Computed values

PBEsol run on LiGaSeS [I212121], +1.5% biaxial strain in the (001) plane finished: strain energy E_s = 1.138 meV/atom, ⟨σ_∥⟩ (tension positive) = 0.561 GPa